crystal; space group; theory; result
Ru5NbY2Si2; P4/mbm; r2SCAN; "CIELAB lightness L* 78; colour parameter a* -3; b* (CIELAB color) 1; chroma (C*ab) 3"
FeLa3O6; Cmc21; r2SCAN+U; "Pugh's ductility index (B/G) 2.62; longitudinal sound velocity vL 5.59 km s⁻¹; shear wave velocity 2.81 km s⁻¹; vm 3.15 km s⁻¹; θD 373 K; minimum phonon thermal conductivity 0.99 W/(m·K)"
K3Li2PtF9; P-3m1; r2SCAN; "distance between the nearest lithium and fluorine atoms 1.83 Å; distance between the nearest platinum and fluorine atoms 1.94 Å; distance between the nearest potassium and fluorine atoms 2.70 Å"
Au3Ca2Ge; Pmm2; r2SCAN; heat of formation -0.7 eV atom⁻¹
Pb8Te; I4/mmm; r2SCAN; "zz component of the Te electric-field-gradient tensor in its principal axis system 1.79 ×10²¹ V/m²; η of the EFG at Te 0.00"
VNpF6; Fm-3m; r2SCAN+U; "neptunium 6d occupation number per atom 1.1; normalized first moment of the occupied Np 6d projected density of states about the VBM -6.85 eV; neptunium 5f occupation number per atom 3.7; normalized first moment of the occupied Np 5f projected density of states about the VBM -3.05 eV; vanadium 3d occupation number per atom 3.3; normalized first moment of the occupied V 3d projected density of states about the VBM -0.90 eV"
RhHfY; Imma; r2SCAN; electronic DOS at the Fermi energy 0.79 per eV per atom
In2AuRh2; P4/mbm; r2SCAN; "ε2 at 0.5 eV excluding the intraband (Drude) term 57; ε2 at 0.75 eV excluding the intraband (Drude) term 42; ε2 at 1 eV excluding the intraband (Drude) term 29; ε2 at 1.25 eV excluding the intraband (Drude) term 24; ε2 at 1.5 eV excluding the intraband (Drude) term 23; ε2 at 2 eV excluding the intraband (Drude) term 15"
AuCa3; Pnma; r2SCAN; "avg. Bader charge (Ca) 1.08 e; avg. Bader charge (Au) -3.24 e"
Sr3Ca5Mn5Ti3O24; P1; HSE06; computed Eg^dir 2.30 eV
cubic dititanium carbide; -; r2SCAN; "zz component of the Ti electric-field-gradient tensor in its principal axis system -0.24 ×10²¹ V/m²; η of the EFG at Ti 0.00; absolute value of the nuclear quadrupole coupling constant of titanium 1.40 MHz; highest nuclear quadrupole resonance frequency of titanium 0.301 MHz; zz component of the C electric-field-gradient tensor in its principal axis system -0.50 ×10²¹ V/m²; η of the EFG at C 0.00"
CuTeF6; Cc; r2SCAN+U; cell volume per atom 14 Å3/atom